Computed values

TiTaRuCu (space group No. 216) | optB88-vdW | N(E) within ~0.2 eV of EF 0.825 states/eV per atom | mean Fermi velocity ⟨vF⟩ 2.663 10⁵ m/s
CdHg₃S₃Te (space group No. 25) | DFT (PBEsol) | N(E) within ~0.2 eV of EF 0.403 states/eV per atom
ZrTiSi₄ (space group No. 22), +0.8% biaxial strain in the (010) plane | DFT (PBE) | N(E) within ~0.2 eV of EF 0.360 states/eV per atom | strain energy 2.445 meV per atom | mean biaxial stress (tension positive) 3.091 GPa
Fe₅Co₂PtNi₂ (space group No. 99) | rSCAN | N(E) within ~0.2 eV of EF 0.701 states/eV per atom | electron spin polarization in an energy window around EF -61.20 % | largest on-site spin moment 3.158 μ_B
Cu₆Ir₃Pt (space group No. 187), at 6 GPa | DFT (PBEsol) | N(E) within ~0.2 eV of EF 0.917 states/eV per atom
NbTa5IrPt (space group Pmm2) | RPBE | N(E) within ~0.2 eV of EF 0.728 states/eV per atom
SrCaRu₂O₆ (space group No. 121), +2.4% biaxial strain in the (001) plane | DFT (PBE) | N(E) within ~0.2 eV of EF 0.803 states/eV per atom | strain energy 8.806 meV per atom | mean biaxial stress (tension positive) 0.681 GPa
HfNbSi₂ (space group No. 47) | DFT (LDA) | N(E) within ~0.2 eV of EF 0.551 states/eV per atom | mean Fermi velocity ⟨vF⟩ 5.258 10⁵ m/s
Pt3NiGeSi3 (space group Pm), at 12 GPa | WC | N(E) within ~0.2 eV of EF 0.250 states/eV per atom
Al₃SbP₂As₂ (space group No. 42) | rSCAN | N(E) within ~0.2 eV of EF 0.163 states/eV per atom
TaCoNiSi₂ (space group No. 119) | DFT (PBEsol) | N(E) within ~0.2 eV of EF 0.643 states/eV per atom | directionally averaged bare plasma frequency 1.982 eV | basal-plane Drude plasma energy ħω_p 2.133 eV | c-axis Drude plasma frequency 1.641 eV | ρ × λ (directional average) 29.15 10⁻¹⁶ Ω m² | basal-plane ρλ 24.56 10⁻¹⁶ Ω m²
RuCo₃GeSi₃ (space group No. 146) | r2SCAN+rVV10 | N(E) within ~0.2 eV of EF 0.413 states/eV per atom | electron spin polarization in an energy window around EF -55.62 % | largest on-site spin moment 0.452 μ_B
hexagonal close-packed yttrium, -0.75% uniaxial strain along [11-20] | DFT (PBEsol) | N(E) within ~0.2 eV of EF 1.955 states/eV per atom | mean Fermi velocity ⟨vF⟩ 2.566 10⁵ m/s | strain energy 0.431 meV per atom | tension-positive uniaxial stress -0.489 GPa
platinum silicide (PtSi) (space group No. 198) | DFT (PBEsol) | N(E) within ~0.2 eV of EF 0.212 states/eV per atom
zinc blende tungsten carbide | DFT (LDA) | N(E) within ~0.2 eV of EF 0.478 states/eV per atom | mean Fermi velocity ⟨vF⟩ 4.751 10⁵ m/s
Mn₂FePd₃ (space group No. 65), +5.4% shear strain between [100] and [001] | DFT (PBEsol) | N(E) within ~0.2 eV of EF 0.900 states/eV per atom | electron spin polarization in an energy window around EF -62.71 % | largest on-site spin moment 3.672 μ_B | strain energy 11.28 meV per atom | τ_shear 4.870 GPa